{"compound": "gaseous SnH2(PH3)", "method": "PBE0-D3(BJ)", "dipole moment [D]": 3.35, "HOMO energy [eV]": -6.01, "calculated HOMO-LUMO gap [eV]": 4.84, "zero-point energy [kJ/mol]": 100.0, "standard entropy at 298 K [J/(mol K)]": 316, "harmonic wavenumber of the strongest infrared band [cm-1]": 1692}
{"compound": "α-cristobalite SiO2(101) terminated by 4.9 non-geminal single silanol groups per nm²", "system": "reaction O-H* + SiMe3(NMe2) → O-SiMe3* + HNMe2 (first ligand exchange), A = 1.63 nm² per surface cell", "method": "r²SCAN+rVV10", "zero-point correction to the activation barrier (from the adsorbed state) [eV]": 0.06, "zero-point correction to the transition-state energy (relative to the separated reactants) [eV]": 0.05, "zero-point correction to the adsorption energy before reaction [eV]": -0.01, "zero-point correction to the reaction energy (from the separated reactants to the separated products) [eV]": 0.05}
{"compound": "single adatom of Ru on Cu(100) with one quarter of its top-layer sites taken by Ge", "method": "transition-state theory on r²SCAN+rVV10", "remark": "not checked against measurements; the adatom is metastable, as it's lower once it enters or rearranges the surface; functionals disagree on its spin; the added element's arrangement is assumed; the prefactor is assumed, and may be tenfold off", "rate per path of exchange with a surface atom (25 °C) [s⁻¹]": 1.1e+08, "rate per path of exchange with a surface atom (100 °C) [s⁻¹]": 9.2e+08, "rate per path of exchange with a surface atom (250 °C) [s⁻¹]": 1e+10, "rate per path of exchange with a surface atom (400 °C) [s⁻¹]": 3.8e+10}
{"compound": "β-Si3N4(0001) with NH2 and NH coverages of 6.0 and 6.0 nm⁻²", "system": "band of the antisymmetric Si-N stretch of NH bonded to two Si (mixed with the rock of NH2 bonded to Si; one mode per cell) at the reacting site after the step N-H* + Hf(NEtMe)4 → N-Hf(NEtMe)3* + HNEtMe, in-plane cell area of 1.5 nm²", "method": "DFT (PBEsol)", "remark": "the product may have lower forms", "mean length of the stretching bonds [Å]": 1.713}
{"compound": "surface reaction AlH2F* → AlH2* + F* on the Al-terminated γ-TiAl(110) surface", "method": "rev-vdW-DF2", "Al-F distance in the transition state (breaking bond) [Å]": 2.48, "magnitude of the transition state's imaginary frequency (rigid slab) [cm-1]": 81, "net Bader charge on the adsorbate in the transition state [e]": -1.38, "zero-point correction to the forward barrier [eV]": -0.06}
{"compound": "aminated monoclinic HfO2(001), with 3.8 bridging NH2 and 3.8 bridging OH per nm²", "system": "etch step *Hf + *NH2 + HF(g) + HF(g) → *Hf-F + HF(g) + NH3(g) (HF turning NH2 into NH3, with a second HF as the proton's relay), 1.06 nm² cell", "method": "r²SCAN+rVV10", "remark": "the surface is metastable, as it has a lower form", "length of the new Hf-F bond in the product [Å]": 1.98}
{"compound": "3-atom Pt nucleus on a substrate-free MoS2 monolayer with one S vacancy for every 16 top S sites", "system": "best structure from the search, no reaction with the substrate", "method": "r²SCAN+rVV10", "remark": "this method missed its lab check; each separated part has a vacancy of its own", "binding energy per atom against isolated adatoms (positive if bound) [eV]": -1.18, "energy to detach one atom as an isolated adatom [eV]": -1.15}
{"compound": "HexSH adsorbed on amorphous Si2N2O with 1.7 NH2, 3.4 OH and 3.4 NH per nm²", "system": "coverage 0.85 per nm², intact", "method": "r²SCAN+rVV10", "remark": "one small patch, and a learned potential made the glass; the surface is metastable, as it has a lower form", "net Bader charge on the adsorbate [e]": 0.02, "vacuum level shift on adsorption [eV]": -0.11}
{"compound": "yttrium-doped Hf0.5Zr0.5O2 in the polar Pca2_1 phase, Y on 6.25% of cation sites with compensating V_O on 1.56% of O sites", "system": "Hf15Zr15Y2O63 SQS (one configuration), (111) film strained biaxially by -3%, collective polarization reversal, o-t-o path", "method": "DFT-LDA", "remark": "the same calculation in r2SCAN+rVV10 missed its lab check; real films switch at far lower fields", "intrinsic coercive field from the path's steepest slope (forward) [MV/cm]": 9.2, "intrinsic coercive field from the path's steepest slope (backward) [MV/cm]": 11.1}
{"compound": "transition state for the gas-phase silylation reaction MoOCl4 + SiH2Cl2 → MoO(SiHCl2)Cl3 + HCl", "system": "S = 0 pathway", "method": "ωB97X-V", "Mo-Cl distance (breaking bond) [Å]": 2.66, "Mo-Cl Mayer bond order (breaking bond)": 0.58, "H-Si distance (breaking bond) [Å]": 1.76, "H-Si Mayer bond order (breaking bond)": 0.33, "Mo-Si distance (forming bond) [Å]": 2.89, "Mo-Si Mayer bond order (forming bond)": 0.50}
{"compound": "Ni5Al3", "space_group": "Cmmm, #65", "system": "aluminum vacancy, in the setting with a < b", "method": "r2SCAN meta-GGA", "remark": "this method missed its lab check on diffusion in compounds; a lower path may exist", "migration barrier (along a) [eV]": 2.49, "activation energy of diffusion, formation plus migration (along a, stoichiometric crystal at 300 °C) [eV]": 4.02}
{"compound": "CH2Br⁻ + F dissociation channel of electron attachment to an isolated CH2FBr molecule", "method": "PBE0-D3(BJ)//ωB97X-D3(BJ)", "remark": "not checked against measurements", "thermochemical threshold energy at 0 K [eV]": 3.84}